Relaxed structures from a DFT study of interstitial Mn at the perfect screw dislocation in Si (Fd-3m)

They can include metastable forms and reference structures, such as a clean host or a free molecule. Learned potentials proposed many of the starting structures, and made any amorphous part.

The defect in the dipole's cell (MnSi576, net moment 5 μB), relaxed in r2SCAN:
577
Lattice="20.3435 -18.8596 1.9249 19.8426 18.8596 -1.9245 0 0 15.3992" pbc="T T T"
Si 28.891 9.816 -0.954
Si 13.285 8.969 -0.692
Si 26.658 9.071 -0.73
Si 13.279 6.612 -0.626
Si 15.506 9.77 -0.554
Si 24.414 13.009 -0.574
Si 17.765 5.875 -0.461
Si 24.439 5.927 -0.53
Si 19.983 6.682 -0.451
Si 19.976 9.038 -0.494
Si 22.197 9.844 -0.535
Si 15.508 12.127 -0.522
Si 22.192 12.202 -0.484
Si 17.726 12.931 -0.446
Si 17.792 3.522 -0.32
Si 17.705 15.286 -0.313
Si 19.915 16.105 -0.291
Si 15.735 0.364 -0.027
Si 39.05 0.386 0.018
Si 28.809 0.579 -0.015
Si 19.847 18.456 -0.042
Si 13.57 -0.452 0.05
Si 5.596 0.443 0.084
Si 24.647 -3.497 0.393
Si 13.504 -2.811 0.361
Si 5.485 2.788 0.361
Si 34.512 3.47 0.393
Si 26.87 -2.684 0.53
Si 32.285 2.653 0.521
Si 11.319 -3.7 0.646
Si 7.717 3.511 0.609
Si 11.307 -6.019 0.72
Si 7.71 5.886 0.703
Si 29.135 -6.665 0.834
Si 30.015 6.668 0.848
Si 30.021 9.028 0.923
Si 9.055 -6.685 1.045
Si 9.925 6.655 1.049
Si 9.925 9.021 0.967
Si 31.347 -5.896 1.174
Si 27.763 3.651 1.226
Si 27.77 5.981 1.17
Si 12.159 9.77 1.184
Si 25.547 9.851 1.239
Si 31.347 -3.503 1.264
Si 14.411 5.845 1.343
Si 25.546 12.215 1.301
Si 6.765 -2.663 1.379
Si 12.204 2.679 1.35
Si 16.633 6.644 1.438
Si 23.324 6.707 1.405
Si 16.629 9.001 1.387
Si 23.32 9.064 1.373
Si 18.849 9.805 1.43
Si 14.383 12.913 1.387
Si 4.547 -3.487 1.501
Si 33.587 -2.809 1.527
Si 25.569 2.792 1.528
Si 14.425 3.487 1.492
Si 21.105 5.904 1.482
Si 18.843 12.16 1.473
Si 21.06 12.967 1.463
Si 10.285 -0.548 1.605
Mn 30.368 -0.546 1.551
Si 18.916 2.735 1.638
Si 21.128 3.548 1.614
Si 21.032 15.321 1.604
Si 33.438 -0.468 1.824
Si 23.361 -0.38 1.918
Si 2.195 0.417 1.909
Si 12.405 0.355 1.884
Si 18.987 0.385 1.906
Si 25.537 0.437 1.859
Si 35.679 0.37 1.918
Si 16.781 -0.431 1.956
Si 6.677 -0.338 2.029
Si 19.153 -16.122 2.186
Si 21.365 -15.305 2.205
Si 21.281 -3.539 2.208
Si 16.832 -2.784 2.187
Si 21.346 -12.95 2.335
Si 19.088 -6.7 2.339
Si 21.307 -5.893 2.348
Si 14.62 -3.588 2.291
Si 23.493 -2.723 2.256
Si 35.644 2.71 2.272
Si 4.359 3.577 2.286
Si 16.876 -12.222 2.376
Si 23.565 -12.146 2.409
Si 16.872 -9.863 2.426
Si 23.566 -9.787 2.44
Si 19.095 -9.057 2.382
Si 14.631 -5.943 2.421
Si 14.65 -13.024 2.468
Si 25.789 -6.621 2.511
Si 10.155 -2.772 2.513
Si 12.413 -9.09 2.625
Si 25.786 -8.978 2.576
Si 12.416 -6.741 2.632
Si 28.031 -3.477 2.574
Si 31.145 3.476 2.567
Si 28.026 -5.851 2.7
Si 8.813 2.869 2.655
Si 31.145 5.844 2.701
Si 8.71 0.563 2.933
Si 28.893 9.828 2.902
Si 7.936 -5.866 3.036
Si 11.059 5.851 3.041
Si 32.508 -6.734 3.097
Si 28.77 0.524 3.111
Si 28.9 2.843 3.085
Si 26.663 6.71 3.15
Si 26.664 9.069 3.14
Si 7.947 -3.497 3.156
Si 30.224 -2.711 3.234
Si 11.061 3.485 3.183
Si 13.284 6.636 3.225
Si 13.28 8.998 3.156
Si 24.44 5.93 3.327
Si 15.507 9.78 3.294
Si 22.194 9.838 3.312
Si 15.503 12.136 3.324
Si 24.41 12.999 3.264
Si 34.72 -3.592 3.447
Si 17.758 5.868 3.385
Si 19.977 6.676 3.395
Si 19.973 9.032 3.353
Si 22.189 12.195 3.362
Si 17.721 12.939 3.403
Si 36.93 -2.785 3.55
Si 3.397 -2.718 3.482
Si 15.564 2.699 3.474
Si 17.781 3.512 3.524
Si 24.457 3.576 3.453
Si 17.701 15.295 3.538
Si 22.246 2.767 3.56
Si 19.91 16.108 3.562
Si 3.242 -0.377 3.821
Si 26.717 -0.377 3.787
Si 36.864 -0.433 3.787
Si 15.605 0.357 3.83
Si 22.297 0.417 3.827
Si 39.075 0.387 3.834
Si 19.834 18.458 3.827
Si 13.38 -0.459 3.932
Si 20.106 -0.403 3.856
Si 5.407 0.438 3.899
Si 32.466 0.366 3.901
Si 22.493 -16.092 4.103
Si 18.024 -15.346 4.142
Si 17.951 -3.569 4.126
Si 20.163 -2.754 4.104
Si 24.629 -3.501 4.245
Si 13.49 -2.803 4.21
Si 5.472 2.797 4.211
Si 18.002 -12.989 4.28
Si 24.687 -12.928 4.336
Si 20.223 -12.182 4.269
Si 20.217 -9.825 4.309
Si 15.754 -6.727 4.334
Si 22.433 -6.663 4.299
Si 17.972 -5.924 4.257
Si 34.514 3.49 4.262
Si 13.533 -12.245 4.44
Si 15.754 -9.085 4.367
Si 22.44 -9.021 4.351
Si 24.655 -5.859 4.396
Si 26.85 -2.696 4.38
Si 30.36 -0.523 4.396
Si 32.29 2.693 4.409
Si 26.911 -12.146 4.506
Si 13.535 -9.89 4.504
Si 26.912 -9.79 4.517
Si 11.258 -3.525 4.46
Si 7.657 3.687 4.495
Si 11.265 -5.9 4.556
Si 7.67 6.006 4.568
Si 29.15 -6.676 4.687
Si 30.015 6.65 4.694
Si 29.142 -9.037 4.762
Si 9.93 9.028 4.817
Si 30.018 9.015 4.767
Si 9.05 -6.668 4.903
Si 9.923 6.669 4.893
Si 31.4 -5.998 5.003
Si 27.797 5.891 5.035
Si 31.435 -3.67 5.089
Si 27.802 3.518 5.122
Si 12.161 9.776 5.055
Si 25.533 9.87 5.084
Si 6.773 -2.695 5.199
Si 12.213 2.65 5.227
Si 14.409 5.834 5.19
Si 16.628 8.999 5.233
Si 23.314 9.066 5.223
Si 25.532 12.225 5.153
Si 14.39 12.911 5.247
Si 4.552 -3.503 5.338
Si 14.433 3.471 5.345
Si 21.097 5.906 5.33
Si 16.632 6.64 5.286
Si 23.315 6.709 5.255
Si 18.85 9.805 5.277
Si 18.846 12.163 5.319
Si 21.065 12.972 5.311
Si 33.62 -2.805 5.381
Si 25.575 2.783 5.383
Si 8.689 0.533 5.454
Si 18.907 2.736 5.483
Si 21.119 3.552 5.461
Si 21.042 15.328 5.45
Si 33.675 -0.453 5.709
Si 6.57 -0.371 5.734
Si 18.971 0.385 5.729
Si 25.647 0.439 5.703
Si 16.78 -0.434 5.757
Si 23.434 -0.376 5.775
Si 2.197 0.416 5.804
Si 35.836 0.366 5.776
Si 12.3 0.324 5.877
Si 19.161 -16.124 6.028
Si 21.374 -15.314 6.049
Si 16.825 -2.784 6.027
Si 14.614 -3.594 6.136
Si 21.285 -3.533 6.063
Si 23.5 -2.719 6.115
Si 35.676 2.705 6.114
Si 4.356 3.574 6.141
Si 21.351 -12.958 6.182
Si 16.88 -12.212 6.229
Si 19.097 -9.051 6.235
Si 19.09 -6.695 6.193
Si 21.309 -5.889 6.201
Si 14.657 -13.013 6.33
Si 23.571 -12.155 6.258
Si 16.875 -9.855 6.278
Si 23.564 -9.8 6.289
Si 14.63 -5.948 6.262
Si 12.405 -9.089 6.447
Si 25.792 -9.019 6.421
Si 12.407 -6.731 6.434
Si 25.784 -6.658 6.357
Si 28.009 -3.517 6.414
Si 8.82 2.756 6.362
Si 31.122 3.482 6.445
Si 28.012 -5.879 6.547
Si 10.164 -2.882 6.506
Si 31.135 5.852 6.561
Si 28.89 9.817 6.745
Si 10.266 -0.576 6.782
Si 30.418 -0.615 6.843
Si 7.918 -5.862 6.894
Si 11.042 5.847 6.884
Si 32.511 -6.729 6.985
Si 7.916 -3.496 7.034
Si 30.262 -2.925 6.955
Si 11.029 3.479 7.004
Si 26.649 6.729 6.959
Si 13.285 8.967 7.003
Si 26.655 9.077 6.966
Si 28.912 2.753 7.061
Si 13.279 6.611 7.07
Si 15.507 9.768 7.144
Si 24.412 13.011 7.123
Si 17.763 5.876 7.237
Si 24.435 5.928 7.17
Si 19.981 6.683 7.247
Si 19.974 9.04 7.205
Si 22.195 9.845 7.163
Si 15.51 12.125 7.175
Si 22.19 12.204 7.215
Si 34.728 -3.596 7.303
Si 3.415 -2.718 7.324
Si 15.58 2.708 7.332
Si 24.448 3.573 7.3
Si 17.727 12.931 7.254
Si 36.934 -2.786 7.411
Si 22.235 2.767 7.403
Si 17.791 3.522 7.378
Si 17.709 15.285 7.389
Si 19.917 16.104 7.411
Si 32.448 0.326 7.613
Si 22.272 0.415 7.647
Si 13.57 -0.451 7.748
Si 3.368 -0.376 7.681
Si 20.071 -0.404 7.691
Si 26.661 -0.381 7.72
Si 36.894 -0.437 7.681
Si 15.734 0.366 7.67
Si 39.076 0.388 7.708
Si 19.849 18.455 7.662
Si 5.593 0.442 7.782
Si 22.488 -16.091 7.962
Si 18.042 -15.336 7.988
Si 17.941 -3.565 7.974
Si 20.152 -2.754 7.951
Si 28.771 0.544 8.006
Si 18.013 -12.983 8.127
Si 20.231 -12.178 8.115
Si 22.435 -6.665 8.148
Si 17.964 -5.921 8.107
Si 24.64 -3.509 8.095
Si 13.504 -2.81 8.06
Si 5.483 2.786 8.06
Si 34.528 3.475 8.096
Si 24.688 -12.93 8.195
Si 20.222 -9.823 8.157
Si 15.75 -9.081 8.218
Si 22.443 -9.02 8.198
Si 15.744 -6.724 8.185
Si 24.658 -5.866 8.241
Si 26.861 -2.705 8.24
Si 32.311 2.654 8.223
Si 13.524 -12.228 8.293
Si 11.319 -3.7 8.345
Si 7.716 3.508 8.309
Si 26.904 -12.132 8.405
Si 13.522 -9.864 8.352
Si 26.908 -9.782 8.396
Si 11.306 -6.019 8.419
Si 7.709 5.882 8.403
Si 29.149 -6.681 8.538
Si 30.014 6.674 8.548
Si 29.145 -9.042 8.617
Si 30.021 9.033 8.623
Si 9.055 -6.684 8.744
Si 9.925 6.649 8.749
Si 9.926 9.012 8.669
Si 31.378 -5.947 8.879
Si 27.752 3.684 8.931
Si 27.762 6.005 8.866
Si 12.165 9.746 8.892
Si 25.543 9.858 8.935
Si 31.386 -3.591 8.964
Si 12.203 2.68 9.05
Si 14.409 5.847 9.044
Si 25.544 12.22 8.999
Si 6.763 -2.663 9.079
Si 16.633 6.644 9.137
Si 23.32 6.71 9.104
Si 16.628 9 9.087
Si 23.318 9.067 9.071
Si 18.848 9.805 9.13
Si 14.389 12.899 9.091
Si 4.544 -3.485 9.2
Si 33.601 -2.813 9.228
Si 25.567 2.794 9.228
Si 14.424 3.489 9.192
Si 21.102 5.906 9.181
Si 18.841 12.16 9.174
Si 21.058 12.967 9.164
Si 10.285 -0.547 9.303
Si 18.913 2.737 9.338
Si 21.124 3.55 9.314
Si 21.031 15.321 9.307
Si 33.549 -0.466 9.523
Si 23.335 -0.381 9.621
Si 2.196 0.416 9.611
Si 12.405 0.356 9.583
Si 18.98 0.387 9.608
Si 25.502 0.435 9.553
Si 35.75 0.36 9.615
Si 16.776 -0.43 9.656
Si 6.673 -0.338 9.73
Si 19.161 -16.12 9.882
Si 21.371 -15.304 9.903
Si 21.277 -3.54 9.908
Si 16.831 -2.783 9.886
Si 21.348 -12.949 10.034
Si 19.087 -6.699 10.038
Si 21.306 -5.893 10.048
Si 14.619 -3.588 9.991
Si 23.487 -2.723 9.954
Si 35.666 2.704 9.966
Si 4.359 3.576 9.987
Si 16.883 -12.217 10.076
Si 23.566 -12.147 10.108
Si 16.875 -9.86 10.125
Si 23.565 -9.79 10.14
Si 19.097 -9.056 10.082
Si 14.631 -5.942 10.121
Si 14.66 -13.021 10.168
Si 25.789 -6.631 10.21
Si 10.155 -2.771 10.212
Si 12.413 -9.088 10.325
Si 25.785 -8.985 10.276
Si 12.416 -6.739 10.331
Si 28.038 -3.502 10.273
Si 31.16 3.491 10.256
Si 28.026 -5.868 10.397
Si 8.811 2.868 10.356
Si 31.154 5.855 10.398
Si 28.787 0.571 10.494
Si 8.708 0.562 10.632
Si 28.893 9.833 10.6
Si 7.935 -5.864 10.735
Si 11.058 5.849 10.743
Si 32.521 -6.768 10.808
Si 28.913 2.876 10.771
Si 26.655 6.732 10.843
Si 26.66 9.084 10.837
Si 7.947 -3.496 10.855
Si 30.266 -2.82 10.874
Si 11.06 3.483 10.884
Si 13.284 6.632 10.932
Si 13.28 8.993 10.868
Si 24.437 5.935 11.025
Si 15.507 9.775 10.997
Si 22.193 9.838 11.012
Si 15.504 12.13 11.029
Si 24.411 12.999 10.966
Si 34.724 -3.607 11.143
Si 17.757 5.869 11.086
Si 19.977 6.677 11.096
Si 19.972 9.033 11.054
Si 22.189 12.195 11.063
Si 17.721 12.937 11.108
Si 3.396 -2.718 11.184
Si 15.563 2.7 11.174
Si 17.78 3.513 11.225
Si 24.453 3.58 11.15
Si 17.696 15.292 11.244
Si 36.931 -2.79 11.254
Si 22.243 2.77 11.259
Si 19.907 16.107 11.267
Si 26.769 -0.335 11.429
Si 3.239 -0.378 11.526
Si 36.881 -0.438 11.503
Si 15.604 0.358 11.532
Si 22.287 0.421 11.53
Si 32.541 0.368 11.532
Si 39.084 0.384 11.548
Si 19.831 18.456 11.541
Si 13.38 -0.457 11.632
Si 20.099 -0.401 11.558
Si 5.404 0.438 11.602
Si 30.438 -0.587 11.656
Si 22.492 -16.093 11.804
Si 18.037 -15.342 11.841
Si 17.952 -3.568 11.826
Si 20.163 -2.753 11.804
Si 24.638 -3.486 11.938
Si 13.491 -2.801 11.91
Si 5.47 2.796 11.912
Si 18.01 -12.985 11.979
Si 24.686 -12.931 12.036
Si 20.229 -12.178 11.969
Si 20.221 -9.82 12.009
Si 22.444 -9.016 12.05
Si 15.755 -6.724 12.033
Si 22.438 -6.657 11.997
Si 17.973 -5.922 11.957
Si 34.53 3.492 11.95
Si 13.541 -12.237 12.137
Si 15.758 -9.081 12.066
Si 24.661 -5.849 12.091
Si 26.858 -2.664 12.052
Si 32.312 2.687 12.083
Si 26.909 -12.151 12.206
Si 13.539 -9.884 12.203
Si 26.909 -9.796 12.217
Si 11.259 -3.523 12.159
Si 7.656 3.686 12.196
Si 11.266 -5.897 12.255
Si 7.669 6.005 12.269
Si 29.146 -6.689 12.387
Si 30.02 6.661 12.387
Si 29.139 -9.047 12.463
Si 9.928 9.028 12.52
Si 30.02 9.022 12.465
Si 9.051 -6.664 12.602
Si 9.921 6.669 12.595
Si 31.399 -6.033 12.708
Si 27.796 5.916 12.718
Si 31.417 -3.715 12.773
Si 27.798 3.554 12.785
Si 12.157 9.778 12.767
Si 25.533 9.87 12.789
Si 6.774 -2.695 12.9
Si 12.214 2.649 12.928
Si 14.41 5.832 12.894
Si 16.629 8.997 12.937
Si 23.314 9.066 12.923
Si 25.533 12.225 12.855
Si 14.385 12.906 12.95
Si 4.553 -3.503 13.039
Si 14.433 3.469 13.047
Si 21.098 5.907 13.03
Si 16.632 6.639 12.989
Si 23.316 6.71 12.956
Si 18.851 9.804 12.979
Si 18.847 12.161 13.021
Si 21.067 12.971 13.012
Si 33.6 -2.837 13.07
Si 25.58 2.793 13.075
Si 8.69 0.533 13.154
Si 18.908 2.737 13.184
Si 21.119 3.552 13.161
Si 21.042 15.327 13.151
Si 33.645 -0.487 13.388
Si 6.571 -0.371 13.435
Si 18.972 0.386 13.433
Si 25.678 0.449 13.367
Si 16.781 -0.433 13.459
Si 23.455 -0.368 13.459
Si 2.195 0.415 13.513
Si 35.809 0.355 13.481
Si 12.3 0.324 13.578
Si 19.163 -16.125 13.731
Si 16.826 -2.783 13.727
Si 21.375 -15.314 13.752
Si 14.615 -3.592 13.836
Si 21.291 -3.528 13.761
Si 23.507 -2.71 13.809
Si 35.667 2.698 13.813
Si 4.356 3.575 13.843
Si 21.352 -12.957 13.883
Si 16.885 -12.209 13.927
Si 19.1 -9.048 13.934
Si 19.094 -6.692 13.892
Si 21.314 -5.884 13.9
Si 14.664 -13.01 14.026
Si 23.571 -12.153 13.959
Si 16.879 -9.852 13.977
Si 23.565 -9.797 13.989
Si 14.632 -5.946 13.962
Si 12.408 -9.084 14.146
Si 25.792 -9.014 14.119
Si 12.408 -6.728 14.133
Si 25.784 -6.652 14.053
Si 27.996 -3.5 14.091
Si 30.334 -0.572 14.107
Si 8.82 2.756 14.062
Si 31.149 3.501 14.116
Si 28.008 -5.866 14.237
Si 10.164 -2.881 14.206
Si 31.144 5.866 14.253
Si 10.266 -0.576 14.483
Si 7.919 -5.861 14.594
Si 30.24 -2.862 14.59
Si 11.042 5.847 14.585
Si 32.503 -6.723 14.699
Si 7.917 -3.496 14.734
Si 28.93 2.818 14.698
Si 11.029 3.479 14.705
Si 26.655 6.721 14.662
Si 34.712 -3.602 14.999
Si 3.416 -2.719 15.025
Si 15.582 2.705 15.033
Si 24.452 3.572 14.997
Si 36.919 -2.786 15.114
Si 22.24 2.767 15.101
Si 32.337 0.33 15.243
Si 22.293 0.415 15.341
Si 3.372 -0.376 15.383
Si 20.085 -0.402 15.389
Si 26.687 -0.357 15.404
Si 36.856 -0.438 15.393
Si 20.157 -2.752 15.65
Si 22.487 -16.091 15.665
Si 18.036 -15.341 15.689
Si 17.945 -3.562 15.673
Si 18.01 -12.986 15.827
Si 20.229 -12.179 15.815
Si 22.439 -6.659 15.847
Si 17.967 -5.918 15.806
Si 24.688 -12.928 15.896
Si 20.222 -9.823 15.857
Si 15.754 -9.077 15.917
Si 22.444 -9.017 15.898
Si 15.747 -6.721 15.884
Si 24.662 -5.857 15.938
Si 13.531 -12.22 15.987
Si 13.526 -9.858 16.05
Si 26.904 -12.127 16.105
Si 26.907 -9.776 16.095
Si 29.143 -9.031 16.315
